{"compound": "reaction RuCl2(CO)3* → RuCl(CO)3* + Cl* on Ru/Si-terminated CsCl-type RuSi(110) precovered with 5.1 Cl per nm²", "system": "surface cell area 0.97 nm²", "method": "harmonic transition-state theory on r2SCAN+rVV10//rev-vdW-DF2", "remark": "the same calculation in rev-vdW-DF2 missed its lab check on clean surfaces' barriers; the surface itself rearranges; the layer rearranges into a higher form than its reference, and a lower one may exist; may be too fast, as any rise to the separated fragments isn't counted", "log10(reaction probability per collision from the gas) at 300 °C, site blocking by the layer ignored": 0.0}
{"compound": "amorphous InGaZnO_x (In/Ga/Zn molar ratio 1/3/6)", "system": "Zn atom (neighbours O at 2.01, 2.02 and 2.06 Å; H at 1.69 Å; nearest metal Zn at 2.88 Å; 1.69 Å from the defect) at an O vacancy holding one H (charge +1; as H on metal; the missing O was bonded to 1 Ga and 3 Zn; nearest metals Zn at 1.8 Å, Zn at 1.8 Å, Zn at 2.7 Å, Zn at 2.9 Å and Ga at 2.9 Å)", "method": "LAK on r2SCAN geometries", "remark": "such values missed their lab check; a learned potential made the glass; includes a lasting rearrangement of the glass", "zinc-67 quadrupolar coupling C_Q [MHz]": 23.5, "asymmetry parameter η of the electric field gradient tensor": 0.34}
{"compound": "freestanding HfO2 membrane with (100) faces and 6 cation layers, derived from the polar oIII polymorph (Pca2_1)", "system": "polar axis along c, 1×2 supercell, clean surfaces, 2 In substituting for Hf in the outermost cation layer, 1 O vacancy, both per 51 Å² supercell", "method": "LDA on r2SCAN+rVV10 geometries", "remark": "not checked against measurements; the doped film is only metastable", "solution energy per In, taking up bixbyite In2O3 and giving off monoclinic HfO2 [eV per In]": 0.023, "change in vacuum-level offset upon doping (face nearer the dopants minus far face) [eV]": -0.12}
{"compound": "wurtzite GaN with Li on 12.5% of the cation sites and Si on 25% of the cation sites", "system": "stress-free, one quasi-random Ga30Si12Li6N48 cell, lowest unconstrained path found for polarization reversal in 48 formula units", "method": "r2SCAN+rVV10", "remark": "not checked against measurements", "energy barrier for polarization reversal [meV per formula unit]": 100.1}
{"compound": "reaction Zr(MeCp)2* → Zr(MeCp)* + (MeCp)* on Al-terminated D023-ZrAl3(110)", "method": "harmonic transition-state theory on rev-vdW-DF2", "remark": "this method missed its lab check on barriers", "200 °C forward rate constant, log10(k/s⁻¹)": 4.9, "300 °C forward rate constant, log10(k/s⁻¹)": 6.3, "400 °C forward rate constant, log10(k/s⁻¹)": 7.3, "log10 of the site-normalized backward rate constant in s⁻¹ at unit coverages, 300 °C": 1.9}
{"compound": "diamond cubic silicon", "system": "defect pair of a substitutional Bi dopant and a Si interstitial, charge 0, spin 1/2, about Cs symmetry, nucleus: Si with 4 Si at 2.32 to 2.37 Å, 5.11 Å from the atom with the most spin, mean of 2 alike", "method": "DD-PBE0 on HSE06 geometries", "remark": "the isotropic part lacks core polarization", "²⁹Si Fermi contact term [MHz]": -41.9, "anisotropic ²⁹Si hyperfine constant b (A∥ = a + 2b) [MHz]": -2.78}
{"compound": "C-type yttria", "system": "defect pair of Si incorporated on the Y sublattice and the O vacancy, charge +2, C1 symmetry, local vibrational mode: the 4th highest of 4, mostly of atoms other than the defect's Si", "method": "DFT-r2SCAN", "remark": "its lab check passed, but had no case like this", "harm. freq. [cm^-1]": 731, "harmonic wavenumber for ²⁸Si → ³⁰Si isotopic substitution at the Si atom of the defect [cm^-1]": 729}
{"compound": "zirconium disilicide", "space_group": "Cmcm, No. 63", "system": "interstitial Mo diffusion, with b the longest axis and c the shortest", "method": "DFT-r2SCAN", "remark": "not checked against measurements", "activation energy for migration within the (010) plane [eV]": 3.24, "upper bound on the migration barrier for three-dimensional diffusion [eV]": 5.68, "highest saddle-point energy along the Mo diffusion path relative to bulk Mo [eV]": 4.54}
{"compound": "amorphous InGaZnO_x (In/Ga/Zn molar ratio 1/4/1)", "system": "O atom (neighbours Ga at 1.84 Å (which has 4 O), Ga at 1.89 Å (4 O), Ga at 1.94 Å (4 O); 2.73 Å from the defect) at an O vacancy (charge +1; the missing O was bonded to 2 Ga and 1 Zn; nearest metals Ga at 1.7 Å, Zn at 1.7 Å, Ga at 2.9 Å, Ga at 3.1 Å and Ga at 3.3 Å)", "method": "HSE06 on r2SCAN geometries", "remark": "a learned potential made the glass; this form is never the stable one in HSE06", "s-channel spin population in the atom's projector augmented-wave sphere [electrons]": 0.008, "p-orbital spin population in the atom's PAW sphere [electrons]": 0.039}
{"compound": "P-4m2 GaAlAs2 with 3.4×10²⁰ Mg atoms/cm³ occupying 3.12% of the Ga positions", "system": "ordered alloy supercell, periodic charge-neutral doping, pristine r2SCAN lattice constants, SOC not included", "method": "LAK on r2SCAN geometries", "remark": "the same calculation in HSE06 missed its lab check", "theoretical change in the gap between the host-like VBM and CBM on doping [eV]": 0.002}
{"compound": "the reaction TiBr* → Ti* + Br* on Si/Ti-terminated C54-TiSi2(131) (axes a < b < c)", "method": "rev-vdW-DF2", "Ti–Br distance in the transition state, breaking bond [angstrom]": 3.44, "magnitude of the TS imaginary frequency with the slab atoms held fixed [cm^-1]": 37, "net Bader charge on the adsorbate in the activated complex [e]": 0.34, "ZPVE correction to the forward barrier height [eV]": -0.01}
{"compound": "amorphous InGaZnO_x (In/Ga/Zn molar ratio 2/1/3)", "system": "Zn atom (bonded to 4 O; 2.39 Å from the defect) at interstitial H (charge +1; as a hydroxyl; nearest metals Zn at 2.4 Å, Zn at 2.4 Å, In at 2.5 Å, In at 2.6 Å and In at 2.7 Å)", "method": "LAK on r2SCAN geometries", "remark": "such values missed their lab check; a learned potential made the glass", "zinc-67 quadrupolar coupling C_Q [MHz]": 17.9}
{"compound": "reaction Ru(acac)2(CO)2* → Ru(CH3C(O)CHC(CH2)O)(acac)(CO)2* + H* on Ru(10-15) precovered with 8.9 H per nm²", "system": "1.69 nm² cell, acac: acetylacetonate", "method": "harmonic transition-state theory on RPBE//rev-vdW-DF2", "remark": "may be too fast, as any rise to the separated fragments isn't counted; the reactant is unbound in this method, so this means little", "200 °C forward rate constant, log10(k/s⁻¹)": -1.6, "300 °C forward rate constant, log10(k/s⁻¹)": 0.8, "400 °C forward rate constant, log10(k/s⁻¹)": 2.4}
{"compound": "Mg/Hf co-substituted GaN in the layered hexagonal phase, kept flat, with cation-site fractions of 16.7% and 16.7%, respectively", "system": "Ga32Mg8Hf8N48 SQS supercell, one configuration, coherent with wurtzite (0001) at -2% biaxial strain", "method": "r2SCAN+rVV10", "average Bader charge per Ga atom [e]": 1.67, "average Bader charge per Mg atom [e]": 1.70, "average Bader charge per Hf atom [e]": 2.33, "average Bader charge per N atom [e]": -1.78}
{"compound": "zirconium", "space_group": "P6_3/mmc, No. 194", "system": "solute K atoms", "method": "PBEsol on r2SCAN geometries", "remark": "the same calculation in r2SCAN missed its lab check on differences between solutes", "equilibrium activation energy for diffusion by the vacancy mechanism, relative to its most stable site [eV]": 2.52}
{"compound": "am-Al2O3 with 7.2 F per nm² of surface", "system": "ligand transfer F* + NbCl5 → Cl* + NbFCl4, which hands Cl to a top Al atom (originally bonded to 2 O and 2 F), 1.11 nm² surface cell", "method": "transition-state theory on r2SCAN+rVV10", "remark": "this method missed its lab check on barriers; a higher saddle may lie on the way; one patch of a glass that a learned potential made; the products lie above the transition state; the surface is metastable, as it has a lower form", "log10 of the rate coefficient in s⁻¹ for crossing the activation barrier from the adsorbed state, 150 °C": 4.6, "log10 of the rate coefficient in s⁻¹ for crossing the activation barrier from the adsorbed state, 250 °C": 6.1, "log10 of the rate coefficient in s⁻¹ for crossing the activation barrier from the adsorbed state, 350 °C": 7.2}
{"compound": "single chlorine atom on the (100) face of molybdenum", "method": "r2SCAN+rVV10", "remark": "this method missed its lab check on barriers; the slab's magnetism may be an artefact", "adatom migration barrier for hopping in the most favourable direction [eV]": 0.137, "hopping diffusion barrier along the second easiest direction [eV]": 0.153}
{"compound": "a free-standing (110) film of 4 cation layers cut from rutile (P42/mnm) SnO2", "system": "2×1 cell, with 4 HF taken up on each face per 43 Å² cell", "method": "r2SCAN+rVV10", "remark": "not checked against measurements; some molecules are loosely bound and turn easily; sensitive to the arrangement of H; the k-mesh can miss a band edge", "mean ionization potential (IP) of the top and bottom surfaces [eV]": 8.99, "depth of the conduction band minimum below the vacuum level, averaged over both faces [eV]": 6.72, "theoretical band gap (counting any surface states) [eV]": 2.26}
{"compound": "In2O3 with an amorphous structure", "system": "reaction In-O + H2 → In-H + H-O of one molecule with one In-O bond, on average for 3 bonds taken as representative", "method": "PBE0-D3(BJ) on r2SCAN+rVV10 geometries", "remark": "the same calculation in r2SCAN+rVV10 missed its lab check on reaction energies; a learned potential made the glass; the search is unsure in glasses with a metal; reducing the cations instead may be far more favourable", "energy of the product minus that of the free molecule plus the empty glass [eV]": 1.00}
{"compound": "interstitial O in non-crystalline Ga-Zn oxide of metal ratio Ga:Zn = 1:1", "system": "where the defect of charge 0 is a peroxide species, first O coordinated to Ga at 1.93 Å and Zn at 2.02 Å, second to Zn at 1.96 and 1.96 Å, E_F at the bottom of the conduction band, with respect to 1/2 O2", "method": "HSE06 (relaxed in HSE06)", "remark": "a learned potential made the glass; not checked against measurements, and a related check on crystals missed; one site in one model; may include the glass's own relaxation", "energy required to form the defect in charge state 0 [eV]": 1.39, "energy required to form the defect in charge state -1 [eV]": 0.13, "energy required to form the defect in charge state -2 [eV]": -1.48}
{"compound": "gaseous ZnCl(NMe2)", "system": "name: chloro(dimethylamido)zinc", "method": "binary-encounter-Bethe (BEB) theory on G0W0 levels//ωB97X-D3(BJ)", "remark": "this method missed its lab check", "maximum total electron-impact ionization cross section [Å²]": 14.5}
{"compound": "splitting of CH3NC(CH3)(O)NCH3* into co-products CH3NC(CH3)O* and CH3N* on the (111) face of copper", "method": "rev-vdW-DF2", "remark": "this method missed its lab check", "activation energy from the adsorbed reactant [eV]": 0.32}
{"compound": "wurtzite ZnO with Na on 25% of the cation sites and Al on 25% of the cation sites", "system": "stress-free, one quasi-random Zn24Na12Al12O48 cell", "method": "DFT-HSE06", "remark": "not checked against measurements", "piezoelectrically stiffened longitudinal sound velocity along the c axis [km s⁻¹]": 6.37}
{"compound": "amorphous SiBCN with 8% H (modelled as Si28B24N54C8H10)", "system": "reaction B-C + HBr → B-Br + H-C of one molecule with one B-C bond, at one 1.57 Å bond picked as typical, with the attacked B bonded to 2 N and 1 C, and the leaving C to 2 B and 2 Si at angles of 108°, 113° and 114° to the bond", "method": "transition-state theory on r2SCAN+rVV10", "remark": "not checked against measurements; the glass is a bond-switching model; other bonds change too; this glass's gap and easiest reactions may be those of defects; no tunnelling or back reaction", "log10 of the rate constant in s⁻¹ from the pre-reaction complex at 400 °C": 3.3, "base-10 logarithm of the per-bond reaction rate in s⁻¹ under equilibrium with the gas phase (p = 1 bar, T = 400 °C)": -22.0, "log10 of the rate constant in s⁻¹ from the pre-reaction complex at 900 °C": 7.7, "base-10 logarithm of the per-bond reaction rate in s⁻¹ under equilibrium with the gas phase (p = 1 bar, T = 900 °C)": -10.3}
{"compound": "Al(CH3)I adsorbed on θ-CuAl2(101) (Al/Cu-terminated)", "method": "r2SCAN+rVV10//rev-vdW-DF2", "remark": "the same calculation in rev-vdW-DF2 missed its lab check", "E_form using solid Al and CH4, HI and H2 gases as references [eV]": -1.53}
{"compound": "Ir(C2H4)2Cp adsorbed on Ir(111) precovered with 5.0 O per nm²", "system": "surface cell area 1.61 nm²", "method": "optB88-vdW//rev-vdW-DF2", "remark": "the same calculation in rev-vdW-DF2 missed its lab check on clean surfaces", "formation energy (against Ir(C2H4)2Cp(g)) [eV]": -1.20, "weakening of adsorption relative to the clean surface (positive if weaker) [eV]": -0.08}
{"compound": "Co", "space_group": "P63/mmc", "system": "randomly placed interstitial B atoms, 6.2 per 100 lattice sites, begun with parallel moments", "method": "DFT-PBEsol", "remark": "many defects may have changed form on relaxing; not fully relaxed", "shortest B–B distance [angstrom]": 1.79, "minimum B–Co nearest-neighbor distance [angstrom]": 1.83, "shortest Co–Co distance [angstrom]": 2.17}
{"compound": "monoclinic ZrO2", "space_group": "P21/c", "system": "Al on Zr's site next to Ta on Zr's site, charge -1, spin 1/2, about C1 symmetry, nucleus: Zr with 7 O at 2.06 to 2.34 Å, 3.24 Å from the atom with the most spin", "method": "PBEsol on HSE06 geometries", "remark": "not checked against measurements", "⁹¹Zr quadrupole coupling constant C_Q [MHz]": 21.5}
{"compound": "bulk NiO", "space_group": "Fm-3m", "system": "etch reaction NiO(s) + 2 HCl(g) + CO(g) → NiCl2(CO)(g) + H2O(g)", "method": "rev-vdW-DF2//r2SCAN+rVV10", "remark": "only r2SCAN+rVV10 has a lab check's verdict; another spin state is close in energy", "ΔE_rxn per atom removed (overall reaction) [eV]": -0.35}
{"compound": "the aqueous cleavage of the Si-O bond of Si(CH3)(OH)2-OSi(OH)3 (a cluster model of a low-k organosilicate) by HF with HCl", "system": "3 further explicit waters, etchant at 1 mol/L, its parts already together, associative path", "method": "PBE0-D3(BJ)/SMD//B3LYP-D4", "remark": "this method missed its lab check", "maximum Gibbs energy rise from the reactants or any minimum to a later transition state at 25 °C [kJ/mol]": 47.1, "log10(k_Eyring/s⁻¹) per bond at 25 °C with 1 mol/L pre-associated etchant": 4.5}
{"compound": "Ti-doped polar orthorhombic Hf0.75Zr0.25O2 (Pca2₁) with Ti on 3.12% of cation sites", "system": "stress-free, single Hf23Zr8TiO64 special quasirandom structure, collective polarization reversal through the nonpolar tetragonal intermediate", "method": "DFT-r2SCAN", "remark": "the same calculation in r2SCAN+rVV10 missed its lab check; real films switch at far lower fields", "theoretical intrinsic coercivity from the steepest slope of the polarization-reversal path, forward [MV/cm]": 15.0, "intrinsic E_c from the steepest slope of the path (backward) [MV/cm]": 14.8}
{"compound": "indium gallium oxide (amorphous, 1 In per 5 Ga)", "system": "O atom (bonded to 3 Ga; 3.94 Å from the defect) at interstitial H (charge -1; as H on metal; nearest metals Ga at 1.6 Å, Ga at 2.9 Å, In at 3.4 Å, In at 3.4 Å and Ga at 3.5 Å)", "method": "DFT-r2SCAN", "remark": "not checked against measurements; a learned potential made the glass; usually not the lowest form at this charge; without the cell's charged background, about 0.2 eV higher per unit of positive charge; with the core hole its sign may differ", "O 1s binding energy shift in the initial-state approximation, relative to the O mean in the pristine film [eV]": 0.24, "initial-state ΔBE(O 1s) vs. the same atom without the defect [eV]": 0.07}